Calculated properties

## Hf7Ti5N16 in Pm
PBEsol results
remark: doubtful: the cell and its end members may not have kept one structure
mixing energy relative to Hf3N4 and Ti3N4 in the Pnma structure: 26.04 meV/atom